Computed values

ωB97M-V/SMD//B3LYP-D4 with 12 explicit outer waters and a learned potential's vibrations gives the aqueous conversion of [Ti(C7H5O3)(OH)(H2O)3]²⁺ (octahedral, singlet, ligand bound by 1 carboxyl O and 1 phenolic O, protonated at carboxyl O) to [TiO(C7H6O3)(H2O)4]²⁺ (octahedral, singlet, ligand bound by 1 carboxyl O, protonated at carboxyl O and phenolic O) (balanced by liquid water; ligand, in any protonation state: salicylate) (remark: not checked against measurements; unsure by about 10 kJ/mol) a standard Gibbs free energy change at 25 °C of 21.0 kJ/mol.
HSE06 on r²SCAN geometries predicts that an O atom (bonded to 1 In and 2 Ga at 1.88 to 2.06 Å) in amorphous oxide of In and Ga in the atomic ratio 1:2 (defect-free quenched configuration #8) (remark: such values missed their lab check; a learned potential made the glass) has a nuclear quadrupole coupling constant C_Q of ¹⁷O of 5.86 MHz.
r2SCAN predicts that the 12 O atoms (those within 4 Å of the defect) at an O vacancy (charge +2; the missing O was bonded to 2 In and 1 Ga; nearest metals Ga at 2.1 Å, In at 2.2 Å, In at 2.3 Å, In at 3.1 Å and Zn at 3.4 Å) in amorphous In-Ga-Zn oxide (In:Ga:Zn = 3:1:1) (remark: not checked against measurements; a learned potential made the glass; without the cell's charged background, about 0.2 eV higher per unit of positive charge) has a mean initial-state chemical shift in O 1s binding energy with respect to the same sites in the defect-free host of 0.08 eV.
r²SCAN+rVV10//rev-vdW-DF2 predicts that the elementary step CHCHCCHCH2CHC* + O* → CCHCH2CHCCHC* + OH* on Pt(111) (remark: not checked against measurements) has an energy change of the surface reaction, each species adsorbed on its own of 0.22 eV.
B3LYP-D4/C-PCM gives the fourth first-order saddle point for rupture of the Si-N bond of the Si(NH2)2(OH)-NHSiH3 cluster (a model of silicon nitride) by H3PO4 in aqueous solution (3 further explicit waters, etchant at 1 mol/L, associative path; at this point: 3 H transfers) an interatomic distance r(Si-N) for the bond to the departing group of 1.814 Å and an absolute value of the imaginary frequency of 651 cm-1.
HISS predicts that a pair made of substitutional iron on the gallium site and a hydrogen interstitial defect in monoclinic Ga2O3 (Ga site, CN = 6 (O), d_avg = 2.00 Å, M = 5 μB (q = +1), 4 μB (q = 0), metastable at q = +1) (remark: this method missed its lab check) has a transition level ε(+1/0) measured from the VBM of 3.37 eV and a transition level ε(+1/0) measured down from the CBM of 2.02 eV.
harmonic transition-state theory on r²SCAN+rVV10//rev-vdW-DF2 gives the reaction Mo(PF3)6* → Mo(PF3)5* + PF3* on Si-terminated tetragonal MoSi2(112) precovered with 1.8 PF3 per nm² (in-plane cell area 1.65 nm²) (remark: the same calculation in rev-vdW-DF2 missed its lab check on clean surfaces' barriers; the layer rearranges into a lower form than its reference; counts from the reactant's rearranged layer; may be too fast, as any rise to the separated fragments isn't counted) a base-10 logarithm of the forward reaction rate constant in s⁻¹ at 200 °C of -0.7, a base-10 logarithm of the forward reaction rate constant in s⁻¹ at 300 °C of 1.7 and a base-10 logarithm of the forward reaction rate constant in s⁻¹ at 400 °C of 3.4.
r²SCAN ΔSCF on r²SCAN+rVV10 geometries gives an O atom (in C6H18N3O3Ti; bonded to O and C, and to Ti of the surface) of the adsorbed product of the step O-Ti(NMe2)3* + O3 → O-Ti(NMe2)2(NMeCH2-OOOH)* (earlier: Ti(NMe2)4 binds at O-H and loses NMe2 as HNMe2) on hydroxylated anatase TiO2(001), with 4.7 terminal OH per nm² (coverage 0.78 per nm²) (remark: its lab check passed, but had no case like this; the real surface's full reconstruction is left out; the product may have lower forms; less sure, as electrons probably drifted into a level that the hole pulls down) an O 1s core-level binding energy (CLBE, from the surface's pre-adsorption vacuum level, aligned to one measured peak) of 538.64 eV, an E_B(O 1s) − E_B(substrate O 1s) of 2.99 eV and a final-state (screening) contribution to the O 1s binding energy shift from the substrate line of 0.82 eV.
B3LYP-D4/C-PCM gives the first transition state for hydrolysis of the Al-As bond of the AlAs cluster model AlCl2(H2O)-AsH2 in aqueous solution (3 further explicit waters, in pure water, hydrolysis; at this point: H transfer) an interatomic distance r(Al-As) for the bond to the departing group of 2.457 Å and an absolute value of the imaginary frequency of 1082 cm-1.
LAK on r²SCAN geometries predicts that a Zn atom (bonded to 4 O; 2.86 Å from the defect) at an O vacancy holding two H (charge 0; as two H on metals; the missing O was bonded to 1 In and 3 Zn; nearest metals Zn at 1.8 Å, In at 1.9 Å, Zn at 2.0 Å, Zn at 3.2 Å and Zn at 3.2 Å) in low-density non-crystalline InGaZnO4 (mass density 4.75 g/cm³) (remark: such values missed their lab check; a learned potential made the glass; includes a lasting rearrangement of the glass; the sign means little, as η is near 1) has a nuclear quadrupole coupling constant C_Q of ⁶⁷Zn of -22.3 MHz.
PBEsol predicts that the band of the bend of OH bonded to Si (the higher in wavenumber of 2 such; one mode per cell) at the reacting site after the step Hf-O-H* + InMe3 → Hf-O-InMe2* + CH4 (earlier: HfCl4 binds at O-H and loses Cl as HCl, then H2O replaces the grafted group's Cl with OH, releasing HCl (three times)) on (101) surface of α-cristobalite SiO2 with 4.9 Q³ silanols/nm² (in-plane cell area of 1.6 nm²) (remark: not checked against measurements; noisy force constants; the product may have lower forms) has an I_IR per cell (E ⊥ surface) of 97 km/mol.
r²SCAN+rVV10 predicts that a Pca2_1 ZrO2 (001) slab in vacuum (6 cation layers) (polar axis along c, NH substituted for O, 1 per face per 27 Å² cell, face polarity as cut) (remark: not checked against measurements; the film left that phase as it relaxed, and what it became depends on the search; rough, as the bare film leaves this phase) has an energy of reaction of the bare film with NH3 to release H2O, per O replaced by NH (exothermic if negative) of 1.139 eV.
r²SCAN on HSE06 geometries predicts that Si on Y's site next to a vacancy of O in cubic Y2O3 [Ia-3] (charge 0, spin 1/2, on the Y site with 6 O at a mean 2.28 Å, about C1 symmetry, nucleus: O with 4 Y at 2.24 to 2.31 Å, 3.48 Å from the atom with the most spin) (remark: this charge is never the stable one; in a test radical the isotropic part was over 25% off the all-electron value) has a ¹⁷O isotropic hyperfine coupling constant of -12.6 MHz and a uniaxial hyperfine constant b of the oxygen-17 nucleus (A∥ = a + 2b) of -3.21 MHz.
r2SCAN gives a Ga atom (neighbours O at 1.84, 1.85 and 1.99 Å; H at 1.56 Å; nearest metal Ga at 2.99 Å; 1.56 Å from the defect) at an O vacancy holding two H (charge 0; as two H on metals; the missing O was bonded to 2 Ga and 1 Zn; nearest metals Ga at 1.8 Å, Ga at 2.4 Å, Zn at 2.6 Å, Ga at 3.0 Å and Ga at 3.6 Å) in amorphous multicomponent oxide with In, Ga and Zn cations in a mole ratio of 1:4:1 (remark: such values missed their lab check; a learned potential made the glass; includes a lasting rearrangement of the glass) a ⁷¹Ga QCC (C_Q) of 26.6 MHz and an EFG asymmetry parameter η of 0.77.
DLPNO-CCSD(T)/CBS//B3LYP-D4 plus ωB97M-V/SMD solvation predicts that the aqueous cleavage of the Si-Si bond of SiH2(SiH3)-SiH3 (a cluster model of silicon) by HF2⁻ (no further explicit waters, etchant at 1 mol/L, associative path) (remark: this method missed its lab check; the change with temperature is unreliable; with so few waters the barrier may be far off) has a lg(k/s⁻¹) per bond from Eyring theory at 80 °C and c(etchant) = 1 mol/L of -0.2.
PW6B95-D3(BJ)//ωB97X-D3(BJ) gives the gas-phase formation of VOCl2I and HCl from VOCl3 and HI by protonolysis (remark: the same calculation in ωB97M-V missed its lab check on activation energies) a ΔH‡(298 K) relative to separated reactants on the singlet surface of 61.4 kJ/mol.
harmonic transition-state theory on rev-vdW-DF2 gives the O2* → 2O* step on Ir(111) precovered with hexafluoroacetylacetonate (hfac) at 1.9 per nm² (1.61 nm² cell, hfac: hexafluoroacetylacetonate) (remark: this method missed its lab check on clean surfaces' barriers; any barrier to entering the layer is left out) a log₁₀ of the reaction probability per gas-surface collision at 300 °C, without blocking by the layer of 0.0.
r²SCAN+rVV10 gives a zero-bias MIM junction of FE Hf0.5Zr0.5O2(111) (Pca2_1) with Ru(0001) on both sides (6 cation planes thick, ordered alloy, hcp Ru strained to fit the film, abrupt single-domain model, polarization counted from cubic fluorite, with Mo in place of all the outermost cations and 1 O added for each outermost cation at its top interface, polarized toward the top interface) (remark: not checked against measurements; rough, as the potential in the film isn't linear; the film became distorted at an interface) a normal component of the electric field within the film (negative if directed against the polarisation) of 2.3 MV/cm.
optB88-vdW//rev-vdW-DF2 gives the reaction Al(N(CH3)3)* → Al* + N(CH3)3* on Al/Ru-terminated RuAl(110) (remark: the same calculation in rev-vdW-DF2 missed its lab check) an E_a from the adsorbed reactant of 0.73 eV.
detailed balance with unit sticking on r²SCAN+rVV10//rev-vdW-DF2 predicts that F(ads) as an atomic adsorbate on Al-terminated NiAl(100) (remark: the same calculation in rev-vdW-DF2 missed its lab check on binding energies) has a base-10 logarithm of the desorption rate constant in s⁻¹ at 200 °C of -48.8, a base-10 logarithm of the desorption rate constant in s⁻¹ at 300 °C of -37.8 and a base-10 logarithm of the desorption rate constant in s⁻¹ at 400 °C of -30.1.
r²SCAN molecular dynamics gives one impact of a neutral 25 eV Ne atom on Si3N4 (amorphous, rearranged, with NH2 and NH) (perpendicular impact, aimed 1.12 Å laterally from a N atom lying 4.2 Å beneath the top and 0.41 Å from a Si atom 5.2 Å beneath the top, 0 K slab) (remark: not checked against measurements; one trajectory, not a mean; a learned potential made the glass) a final number of broken substrate bonds of 0.00.
ωB97X-D3(BJ) gives the gas-phase ligand exchange Ni(EtCp)2 + AlCl3 → Ni(EtCp)Cl + Al(EtCp)Cl2 a Ni-Cl distance (new bond, first product) of 2.11 Å, a MBO of the newly formed Ni–Cl bond in product 1 of 0.99, a Hirshfeld atomic charge of nickel in product 1 of 0.25 e, a distance between the newly bonded Al and C atoms in the second product of 2.18 Å, a Mayer bond order of the second product's new aluminum–carbon bond of 2.16 and an Al Hirshfeld charge (product 2) of 0.45 e.
HISS predicts that near-interface Se_Si in the SiO2/Si(001) system (3.7 Å deep in Si, measured from interface 1) (remark: one site in one model; shallow levels aren't counted) has a stable charge state q for E_F = E_V (Si) of 2 e and a stable charge q with the Fermi energy at the bottom of the Si conduction band of 0.00 e.
binary-encounter-Bethe (BEB) theory on G0W0 levels//ωB97X-D3(BJ) gives gaseous TiCl3(OiPr) (name: trichloro(isopropoxo)titanium) (remark: not checked against measurements) a Maxwellian electron-impact ionization rate coefficient at T_e = 2 eV of 3.6e-16 m³/s, a Maxwellian electron-impact ionization rate coefficient at T_e = 3 eV of 3.7e-15 m³/s, a Maxwellian electron-impact ionization rate coefficient at T_e = 5 eV of 2.8e-14 m³/s and a Maxwellian electron-impact ionization rate coefficient at T_e = 10 eV of 1.6e-13 m³/s.